When boundary diffusion of Al in hcp Ru along the (11-22)[1-100] symmetric tilt boundary is calculated with RPBE (remark: the same calculation in r2SCAN missed its lab check), the segregation energy from its most stable site in bulk Ru (negative if bound) is -0.29 eV. We ran RPBE on Si diffusion along the coincidence interface of Ru(0001) with Si-terminated 3C-SiC(111) (matched at 4:3 surface cells, rotated by 30°, SiC strained by 1.4% and 1.4%) (remark: the same calculation in r2SCAN missed its lab check; an idealized interface) and found that its segregation energy from its most stable site in bulk Ru (negative if bound) is -0.50 eV.